Calculated properties

Within DFT (r2SCAN), tetragonal Ce2Co4GeP3 (space group P-4m2) is found to have a germanium 4s band centre (filled states only, Fermi level at zero) of -9.02 eV, a per-atom electron population of the occupied Ge(4p) states of 2.7, a germanium 4p band centre (filled states only, Fermi level at zero) of -3.70 eV, a per-atom electron population of the occupied P(3p) states of 3.6 and a phosphorus 3p band centre (filled states only, Fermi level at zero) of -4.37 eV.